DFT results

Crystal, Symmetry, Functional, Remark, Lowest photon energy with direct absorption coefficient α_dir ≥ 1 μm⁻¹ [eV], Calculated onset energy in excess of the band gap Eg [eV], Lowest photon energy with direct absorption coefficient α_dir ≥ 10 μm⁻¹ [eV], α_direct at λ = 589 nm [per μm], Ideal solar conversion efficiency of a 0.5 micron thick PV cell without phonon-assisted absorption [%]
NpRb2F6, P-31m, r2SCAN shifted to the HSE06 gap, -, 7.96, 3.75, 8.06, 0.00, 0.0
KGeH3, P2_1/m, r2SCAN shifted to the HSE06 gap, -, 3.27, 0.16, 3.43, 0.00, 2.3
NH4H2PO4, P212121, r2SCAN+rVV10 shifted to the HSE06 gap, -, 8.05, 0.88, 9.06, 0.00, 0.0
NaKCs2S2, Ibam, r2SCAN+rVV10 shifted to the HSE06 gap, -, 3.66, 0.14, 4.30, 0.00, 0.7
LaP3O9·3H2O, P-6, r2SCAN shifted to the HSE06 gap, -, 7.68, 0.28, 7.85, 0.00, 0.0
BiCsF4, Cmcm, r2SCAN shifted to the HSE06 gap, -, 4.66, 0.00, 5.60, 0.00, 0.0
CaSr5Se6, C2/m, r2SCAN+rVV10 shifted to the HSE06 gap, -, 3.69, 0.64, 3.83, 0.00, 0.5
SrTlI3, Cmcm, r2SCAN+rVV10 shifted to the HSE06 gap, -, 4.35, 0.21, 4.77, 0.00, 0.0
OsO3F2, P2_1/c, r2SCAN+rVV10 shifted to the HSE06 gap, -, 3.91, 0.13, 4.13, 0.00, 0.1
C2H12Cl4N6Zn, P-1, r2SCAN+rVV10 shifted to the HSE06 gap, -, 6.44, 0.09, 6.96, 0.00, 0.0
CuCaF5, P2_1/c, r2SCAN shifted to the HSE06 gap, -, 3.75, 0.08, 4.13, 0.00, 0.4
V2Ba2KF11, C2/m, r2SCAN+U shifted to the HSE06 gap, -, 6.32, 2.68, 6.34, 0.00, 0.0
MgNa2P2O7, R32, r2SCAN shifted to the HSE06 gap, -, 6.90, 0.73, 8.45, 0.00, 0.0
C6H3Br3N2, Pca2_1, r2SCAN+rVV10 shifted to the HSE06 gap, -, 4.77, 0.09, 5.25, 0.00, 0.0
C12H12CdCl2N4, P-1, r2SCAN+rVV10 shifted to the HSE06 gap, -, 4.60, 0.10, 4.72, 0.00, 0.0
AgLaP4O12, P2_1/c, r2SCAN shifted to the HSE06 gap, -, 6.28, 0.51, 7.72, 0.00, 0.0
Na2CuAlF7, Imma, r2SCAN shifted to the HSE06 gap, -, 4.53, 0.13, 4.62, 0.00, 0.0
Hg2K3SbO6, C2/m, r2SCAN shifted to the HSE06 gap, -, 3.13, 0.39, 4.51, 0.00, 2.5
CsPCl4, C2/m, r2SCAN+rVV10 shifted to the HSE06 gap, -, 4.61, 0.14, 4.67, 0.00, 0.0
(C10H10N2I)(PF6), C2/m, r2SCAN+rVV10 shifted to the HSE06 gap, -, 4.67, 0.00, 4.70, 0.00, 0.0
CrCs3Br6, P2_1/c, r2SCAN+U+rVV10 shifted to the HSE06 gap, -, 3.43, 0.13, 3.68, 0.00, 1.5
BaPtF6, R-3, r2SCAN shifted to the HSE06 gap, -, 5.03, 0.11, 7.12, 0.00, 0.0
C20H10F6, C2/c, r2SCAN+rVV10 shifted to the HSE06 gap, -, 2.97, 0.05, 3.01, 0.00, 2.8
ZnEuIO6, P312, r2SCAN shifted to the HSE06 gap, -, 2.75, 0.07, 2.77, 0.00, 7.7
Fr2Pt3S4, Fmmm, r2SCAN+rVV10 shifted to the HSE06 gap, -, 2.78, 0.16, 3.08, 0.00, 6.8
C7H9ClN4O, P-1, r2SCAN+rVV10 shifted to the HSE06 gap, -, 4.27, 0.08, 4.34, 0.00, 0.0
K3Ho2YSe6, C2/m, r2SCAN+rVV10 shifted to the HSE06 gap, 4f levels left out, 3.59, 0.85, 3.68, 0.00, 0.7
YTb2Cs3Se6, C2/m, r2SCAN+rVV10 shifted to the HSE06 gap, 4f levels left out, 3.31, 0.73, 3.40, 0.00, 1.7
Co3LaO6, C2/m, r2SCAN+U shifted to the HSE06 gap, -, 4.17, 0.06, 4.42, 0.00, 0.0
C6H4B2O4, Pbca, r2SCAN+rVV10 shifted to the HSE06 gap, -, 4.80, 0.01, 4.80, 0.00, 0.0
CsK2GaBr4, Cmcm, r2SCAN+rVV10 shifted to the HSE06 gap, -, 3.73, 0.04, 3.78, 0.00, 0.5
K2MoO2S2, C2/c, r2SCAN+rVV10 shifted to the HSE06 gap, -, 3.06, 0.27, 3.11, 0.00, 3.5